titanium carbide Ti4C3 in C2/m, Cu in dilute solid solution by r2SCAN => binding energy between a vacancy and a solute Cu atom 0.15 eV